Simulation summary

r2SCAN meta-GGA predicts that BiRuSbO6 (No. 163) has a mass density of 7.36 g cm⁻³.
r2SCAN meta-GGA gives Au4In3Sn (No. 139) a mass density of 11.3 g cm⁻³.
r2SCAN meta-GGA predicts that NiCu (No. 62) has a mass density of 9.27 g cm⁻³.
r2SCAN meta-GGA predicts that SrNiRhSi2 (No. 119) has a mass density of 5.86 g cm⁻³.
r2SCAN+rVV10 predicts that BaAg2AsS4 (No. 23) (remark: elastically unstable) has a mass density of 4.83 g cm⁻³.
r2SCAN+rVV10 gives Ge2VSe4 (No. 166) a mass density of 5.52 g cm⁻³.
r2SCAN meta-GGA gives La3W2N6 (No. 139) (remark: elastically unstable) a mass density of 8.99 g cm⁻³.
r2SCAN+U predicts that Bi12NiO20 (No. 5) has a mass density of 9.08 g cm⁻³.
r2SCAN meta-GGA gives BaSbO3 (No. 12) a mass density of 6.68 g cm⁻³.
r2SCAN meta-GGA gives In2Ga3Sn (No. 15) a mass density of 6.79 g cm⁻³.
r2SCAN meta-GGA predicts that La3Ga5TaO14 (P321) has a mass density of 6.32 g cm⁻³.
r2SCAN meta-GGA predicts that Ce3Si2S8Br (No. 15) has a mass density of 4.01 g cm⁻³. When it is measured, the density is 4.087 g/cm³ (monoclinic, single crystal, X-ray density).
r2SCAN meta-GGA gives Sr8In2Al (No. 71) a mass density of 3.63 g cm⁻³.
r2SCAN+rVV10 gives (O2)RuF5 (No. 71) a mass density of 3.17 g cm⁻³.
r2SCAN meta-GGA gives NpAl2 (No. 227) a mass density of 7.97 g cm⁻³. When it is measured, the density is 8.189 g/cm³ (X-ray density).
r2SCAN meta-GGA gives Ba5Sr2Ca2 (P-1) a mass density of 3.02 g cm⁻³.
r2SCAN+rVV10 predicts that C18H10FeN6Pd (No. 58) has a mass density of 1.85 g cm⁻³.
r2SCAN meta-GGA gives Ca2Ni3As4 (P4mm) a mass density of 5.83 g cm⁻³.
r2SCAN+rVV10 predicts that C9H10ClNO3 (No. 9) (remark: elastically unstable) has a mass density of 1.62 g cm⁻³.
r2SCAN+U predicts that Mo2O2(PO4)(P2O7) (No. 9) has a mass density of 2.93 g cm⁻³.
r2SCAN meta-GGA gives La8In2Sn (No. 71) a mass density of 6.50 g cm⁻³.
r2SCAN meta-GGA predicts that Fe3Al2 (No. 43) has a mass density of 5.81 g cm⁻³.
r2SCAN+U predicts that KPbCr2F9 (No. 62) has a mass density of 4.68 g cm⁻³.
r2SCAN meta-GGA predicts that CaCu5In2 (No. 71) has a mass density of 6.95 g cm⁻³.
r2SCAN+rVV10 gives Ga(NO2)(NO3)4 (No. 82) a mass density of 2.51 g cm⁻³.
r2SCAN+rVV10 gives Li2Nb4O11 (No. 12) a mass density of 4.03 g cm⁻³.
r2SCAN meta-GGA predicts that Ba2PdAl2 (No. 166) (remark: elastically unstable) has a mass density of 4.31 g cm⁻³.
r2SCAN+rVV10 gives Bi4SbS7 (Cm) a mass density of 6.44 g cm⁻³.
r2SCAN meta-GGA predicts that Mg6IrPt5 (P2/m) has a mass density of 11.9 g cm⁻³.
r2SCAN meta-GGA predicts that AgCuIrO4 (No. 74) has a mass density of 8.28 g cm⁻³.
r2SCAN+U predicts that KBa2UO5 (No. 71) has a mass density of 5.91 g cm⁻³.
r2SCAN+U predicts that MgTi11O20 (Pm) has a mass density of 3.85 g cm⁻³.